First-principles data

Ag2AsCuS4 (space group Pmn21), temperature: 300 by r²SCAN => four-phonon contribution to the total scattering rate of heat-carrying phonons at 300 K (BTE, r2SCAN) 27 %, mean free path above which phonons carry half of the heat at 300 K (Boltzmann transport, r²SCAN) 23.0 nm
RaI2 (radium iodide) (space group Fm-3m), temperature: 300 by r²SCAN+rVV10 => four-phonon contribution to the total scattering rate of heat-carrying phonons at 300 K (BTE, r2SCAN) 14 %, mean free path above which phonons carry half of the heat at 300 K (Boltzmann transport, r²SCAN) 10.7 nm
Ca6HgSI6Cl6 (space group R-3), temperature: 300 by r²SCAN => four-phonon contribution to the total scattering rate of heat-carrying phonons at 300 K (BTE, r2SCAN) 12 %, mean free path above which phonons carry half of the heat at 300 K (Boltzmann transport, r²SCAN) 17.5 nm
CuZn2AlS4 (space group Pmn21), temperature: 300 by r²SCAN => four-phonon contribution to the total scattering rate of heat-carrying phonons at 300 K (BTE, r2SCAN) 13 %, mean free path above which phonons carry half of the heat at 300 K (Boltzmann transport, r²SCAN) 278.7 nm
Pt3Rb2Se4 (space group Fmmm), temperature: 300 by r²SCAN+rVV10 => four-phonon contribution to the total scattering rate of heat-carrying phonons at 300 K (BTE, r2SCAN) 17 %, mean free path above which phonons carry half of the heat at 300 K (Boltzmann transport, r²SCAN) 16.1 nm
ZrO2 (zirconia) (space group Pca21), temperature: 300 by r²SCAN => four-phonon contribution to the total scattering rate of heat-carrying phonons at 300 K (BTE, r2SCAN) 3 %, mean free path above which phonons carry half of the heat at 300 K (Boltzmann transport, r²SCAN) 33.3 nm
RbSc5Te8 (space group C2/m) by r²SCAN+rVV10 => four-phonon contribution to the total scattering rate of heat-carrying phonons at 300 K (BTE, r2SCAN) 22 %, maximum directional lattice thermal conductivity at 300 K from the Boltzmann transport equation with r2SCAN 1.65 W/(m K)
Ba3C3IrN3 (space group P63/m), temperature: 300 by r²SCAN => four-phonon contribution to the total scattering rate of heat-carrying phonons at 300 K (BTE, r2SCAN) 26 %, mean free path above which phonons carry half of the heat at 300 K (Boltzmann transport, r²SCAN) 32.8 nm
AlF6LiYb (space group P-31c) by r²SCAN => four-phonon contribution to the total scattering rate of heat-carrying phonons at 300 K (BTE, r2SCAN) 10 %
Ca3O4Pd (space group Immm) by r²SCAN+rVV10 => four-phonon contribution to the total scattering rate of heat-carrying phonons at 300 K (BTE, r2SCAN) 21 %, maximum directional lattice thermal conductivity at 300 K from the Boltzmann transport equation with r2SCAN 6.20 W/(m K)
Br2F2InRb (space group P4/mmm), temperature: 300 by r²SCAN => four-phonon contribution to the total scattering rate of heat-carrying phonons at 300 K (BTE, r2SCAN) 19 %, mean free path above which phonons carry half of the heat at 300 K (Boltzmann transport, r²SCAN) 3.4 nm
BaBe2N2 (space group I4/mcm), temperature: 300 by r²SCAN => four-phonon contribution to the total scattering rate of heat-carrying phonons at 300 K (BTE, r2SCAN) 9 %, mean free path above which phonons carry half of the heat at 300 K (Boltzmann transport, r²SCAN) 17.6 nm
ILaN2Th (space group I4mm), temperature: 300 by r²SCAN+rVV10 => four-phonon contribution to the total scattering rate of heat-carrying phonons at 300 K (BTE, r2SCAN) 17 %, mean free path above which phonons carry half of the heat at 300 K (Boltzmann transport, r²SCAN) 11.4 nm
FePS (space group P21/c) by r²SCAN => four-phonon contribution to the total scattering rate of heat-carrying phonons at 300 K (BTE, r2SCAN) 5 %
SrCa2I6 (space group P-31m), temperature: 300 by r²SCAN+rVV10 => four-phonon contribution to the total scattering rate of heat-carrying phonons at 300 K (BTE, r2SCAN) 22 %, mean free path above which phonons carry half of the heat at 300 K (Boltzmann transport, r²SCAN) 3.6 nm
B2RaS4 (space group P4/n), temperature: 300 by r²SCAN+rVV10 => four-phonon contribution to the total scattering rate of heat-carrying phonons at 300 K (BTE, r2SCAN) 7 %, mean free path above which phonons carry half of the heat at 300 K (Boltzmann transport, r²SCAN) 14.1 nm
wolframite-type gallium tantalate (space group P2/c), temperature: 300, grain: 20 by r²SCAN => four-phonon contribution to the total scattering rate of heat-carrying phonons at 300 K (BTE, r2SCAN) 3 %, mean free path above which phonons carry half of the heat at 300 K (Boltzmann transport, r²SCAN) 38.9 nm
KLa2O6Pa (space group P-3m1), temperature: 300 by r²SCAN => four-phonon contribution to the total scattering rate of heat-carrying phonons at 300 K (BTE, r2SCAN) 8 %, mean free path above which phonons carry half of the heat at 300 K (Boltzmann transport, r²SCAN) 15.7 nm
Cl2GeLa2 (space group R-3m), temperature: 300 by r²SCAN+D4 => four-phonon contribution to the total scattering rate of heat-carrying phonons at 300 K (BTE, r2SCAN) 8 %, mean free path above which phonons carry half of the heat at 300 K (Boltzmann transport, r²SCAN) 35.2 nm
NaI (space group P63/mmc), temperature: 300 by r²SCAN+rVV10 => four-phonon contribution to the total scattering rate of heat-carrying phonons at 300 K (BTE, r2SCAN) 22 %, mean free path above which phonons carry half of the heat at 300 K (Boltzmann transport, r²SCAN) 12.5 nm
C3N3RhSr3 (space group P63/m), temperature: 300 by r²SCAN => four-phonon contribution to the total scattering rate of heat-carrying phonons at 300 K (BTE, r2SCAN) 32 %, mean free path above which phonons carry half of the heat at 300 K (Boltzmann transport, r²SCAN) 21.9 nm
AsNbRu (space group F-43m), temperature: 300 by r²SCAN => four-phonon contribution to the total scattering rate of heat-carrying phonons at 300 K (BTE, r2SCAN) 6 %, mean free path above which phonons carry half of the heat at 300 K (Boltzmann transport, r²SCAN) 59.2 nm
Cl6Na3Sc (space group R-3), temperature: 300 by r²SCAN => four-phonon contribution to the total scattering rate of heat-carrying phonons at 300 K (BTE, r2SCAN) 14 %, mean free path above which phonons carry half of the heat at 300 K (Boltzmann transport, r²SCAN) 17.6 nm
InK3P2 (space group Ibam), temperature: 300 by r²SCAN+rVV10 => four-phonon contribution to the total scattering rate of heat-carrying phonons at 300 K (BTE, r2SCAN) 15 %, mean free path above which phonons carry half of the heat at 300 K (Boltzmann transport, r²SCAN) 13.9 nm
AgSbO3 (space group R-3c), temperature: 300 by r²SCAN => four-phonon contribution to the total scattering rate of heat-carrying phonons at 300 K (BTE, r2SCAN) 13 %, mean free path above which phonons carry half of the heat at 300 K (Boltzmann transport, r²SCAN) 10.9 nm
Rb2GeS3 (space group C2/m), temperature: 300 by r²SCAN => four-phonon contribution to the total scattering rate of heat-carrying phonons at 300 K (BTE, r2SCAN) 27 %, mean free path above which phonons carry half of the heat at 300 K (Boltzmann transport, r²SCAN) 5.9 nm
O6PtRh2Sr (space group C2/m), temperature: 300 by r²SCAN => four-phonon contribution to the total scattering rate of heat-carrying phonons at 300 K (BTE, r2SCAN) 6 %, mean free path above which phonons carry half of the heat at 300 K (Boltzmann transport, r²SCAN) 38.6 nm
Ba2Bi3K3 (space group I-42m), temperature: 300 by r²SCAN+rVV10 => four-phonon contribution to the total scattering rate of heat-carrying phonons at 300 K (BTE, r2SCAN) 23 %, mean free path above which phonons carry half of the heat at 300 K (Boltzmann transport, r²SCAN) 19.2 nm
hexagonal Y2O2S (space group P-3m1), temperature: 300 by r²SCAN => four-phonon contribution to the total scattering rate of heat-carrying phonons at 300 K (BTE, r2SCAN) 3 %, mean free path above which phonons carry half of the heat at 300 K (Boltzmann transport, r²SCAN) 57.7 nm
AsRhS (space group Pca21), temperature: 300 by r²SCAN => four-phonon contribution to the total scattering rate of heat-carrying phonons at 300 K (BTE, r2SCAN) 2 %, mean free path above which phonons carry half of the heat at 300 K (Boltzmann transport, r²SCAN) 130.7 nm
NaAuF4 (sodium tetrafluoroaurate) (space group I4/mcm), temperature: 300 by r²SCAN => four-phonon contribution to the total scattering rate of heat-carrying phonons at 300 K (BTE, r2SCAN) 20 %
NaTaW2S6 (space group P-62m), temperature: 300 by r²SCAN => four-phonon contribution to the total scattering rate of heat-carrying phonons at 300 K (BTE, r2SCAN) 14 %, mean free path above which phonons carry half of the heat at 300 K (Boltzmann transport, r²SCAN) 76.0 nm